r2SCAN+rVV10//rev-vdW-DF2 gives the reaction Co(iPr-amd)2(g) + 12 O2(g) → Co(s) + 12 CO2(g) + 4 HCN(g) + 15 H2(g) (iPr-amd: N,N'-diisopropylacetamidinate) (remark: this method missed its lab check, putting depositions too far uphill) an electronic reaction energy of -33.95 eV, a reaction free energy with each gas at 1 bar (200 °C) of -48.00 eV, a reaction free energy with each gas at 1 bar (300 °C) of -50.31 eV and a reaction free energy with each gas at 1 bar (400 °C) of -52.65 eV.
r2SCAN+rVV10//rev-vdW-DF2 gives the reaction Ni(tmeda)Cl2(g) + 2/7 O2(g) → Ni(s) + 6/7 tmeda(g) + 2/7 HCN(g) + 4/7 CO(g) + 2 HCl(g) (tmeda: tetramethylethylenediamine) (remark: this method missed its lab check, putting depositions too far uphill) an electronic reaction energy of 1.85 eV, a reaction free energy with each gas at 1 bar (200 °C) of -0.36 eV, a reaction free energy with each gas at 1 bar (300 °C) of -0.75 eV and a reaction free energy with each gas at 1 bar (400 °C) of -1.14 eV.
optB88-vdW//rev-vdW-DF2 predicts that TiSi2(s) deposition via Ti(CH3CH(CH3)O)4(g) + 2 SiH3CH3(g) → TiSi2(s) + 4 CH3C(CH3)O(g) + 4 H2(g) + 2 CH4(g) (remark: this method missed its lab check, putting depositions too far uphill) has an electronic reaction energy of 5.27 eV, a reaction free energy with each gas at 1 bar (200 °C) of -0.03 eV, a reaction free energy with each gas at 1 bar (300 °C) of -0.99 eV and a reaction free energy with each gas at 1 bar (400 °C) of -1.95 eV.
optB88-vdW//rev-vdW-DF2 predicts that Pt(CH3)2(CO)2 (g) + 7 H2O2 (g) = Pt (s) + 2 CO2 (g) + 2 CO (g) + 10 H2O (g) (remark: this method missed its lab check, putting depositions too far uphill) has an electronic reaction energy of -20.83 eV, a reaction free energy with each gas at 1 bar (200 °C) of -24.75 eV, a reaction free energy with each gas at 1 bar (300 °C) of -25.52 eV and a reaction free energy with each gas at 1 bar (400 °C) of -26.27 eV.
RPBE//rev-vdW-DF2 gives the reaction 1/2 [Cu(iPr-amd)]2(g) + 1/2 AlH3(N(CH3)3)(g) → Cu(s) + 1/2 AlH2(iPr-amd)(g) + 1/2 HiPr-amd(g) + 1/2 N(CH3)3(g) (HiPr-amd: N,N'-diisopropylacetamidine, iPr-amd: N,N'-diisopropylacetamidinate) (remark: this method missed its lab check, putting depositions too far uphill) an electronic reaction energy of -1.11 eV, a reaction free energy with each gas at 1 bar (200 °C) of -1.57 eV, a reaction free energy with each gas at 1 bar (300 °C) of -1.67 eV and a reaction free energy with each gas at 1 bar (400 °C) of -1.77 eV.
rev-vdW-DF2 predicts that the reaction Ir(CH2CHCH2)3(g) + 3/2 CH3OH(g) → Ir(cr) + 3 CH3CHCH2(g) + 3/2 HCHO(g) (remark: this method missed its lab check, putting depositions too far uphill) has an electronic reaction energy of -0.52 eV, a reaction free energy with each gas at 1 bar (200 °C) of -2.49 eV, a reaction free energy with each gas at 1 bar (300 °C) of -2.86 eV and a reaction free energy with each gas at 1 bar (400 °C) of -3.23 eV.
rev-vdW-DF2 predicts that the reaction Mo(CH2CHCH2)Cp(CO)2(g) + 7 O2(g) → Mo(s) + 6 CO2(g) + 4 CO(g) + 5 H2(g) (remark: this method missed its lab check, putting depositions too far uphill) has an electronic reaction energy of -23.54 eV, a reaction free energy with each gas at 1 bar (200 °C) of -28.75 eV, a reaction free energy with each gas at 1 bar (300 °C) of -29.65 eV and a reaction free energy with each gas at 1 bar (400 °C) of -30.56 eV.
r2SCAN+rVV10//rev-vdW-DF2 predicts that the reaction WO2Cl2(g) + 3 SiH4(g) → W(s) + SiCl2(g) + 2 SiO(g) + 6 H2(g) (remark: this method missed its lab check, putting depositions too far uphill) has an electronic reaction energy of 4.15 eV, a reaction free energy with each gas at 1 bar (200 °C) of 0.89 eV, a reaction free energy with each gas at 1 bar (300 °C) of 0.27 eV and a reaction free energy with each gas at 1 bar (400 °C) of -0.36 eV.
r2SCAN+rVV10//rev-vdW-DF2 predicts that the reaction 5 Ti(CH3)2Cp2(g) + 13 SiH3N(CH3)2(g) → Ti5Si3(s) + 10 cyclo[CH(SiH3)CHCHCHCH](g) + 13 CH3NCH2(g) + 5 C2H4(g) + 16 H2(g) (remark: this method missed its lab check, putting depositions too far uphill) has an electronic reaction energy of 31.10 eV, a reaction free energy with each gas at 1 bar (200 °C) of 10.22 eV, a reaction free energy with each gas at 1 bar (300 °C) of 6.62 eV and a reaction free energy with each gas at 1 bar (400 °C) of 3.00 eV.
r2SCAN+rVV10//rev-vdW-DF2 predicts that the reaction Ni(CH2CHCH2)2(g) + 3 Al(CH3)3(g) → NiAl(s) + 2 Al(CH2CHCH2)(CH3)2(g) + 5/4 C2H4(g) + 5/2 CH4(g) (remark: this method missed its lab check, putting depositions too far uphill) has an electronic reaction energy of -2.59 eV, a reaction free energy with each gas at 1 bar (200 °C) of -3.15 eV, a reaction free energy with each gas at 1 bar (300 °C) of -3.27 eV and a reaction free energy with each gas at 1 bar (400 °C) of -3.40 eV.
optB88-vdW//rev-vdW-DF2 predicts that the reaction Sc(Me-amd)Cp2(g) + 25/4 [AlH(CH3)2]2(g) → Al3Sc(s) + 2 AlCp(g) + 15/2 Al(CH3)3(g) + C2H4(g) + 2 HCN(g) + 13/2 H2(g) + 5/2 CH4(g) (Me-amd: N,N'-dimethylacetamidinate) (remark: this method missed its lab check, putting depositions too far uphill) has an electronic reaction energy of 10.93 eV, a reaction free energy with each gas at 1 bar (200 °C) of 0.63 eV, a reaction free energy with each gas at 1 bar (300 °C) of -1.31 eV and a reaction free energy with each gas at 1 bar (400 °C) of -3.24 eV.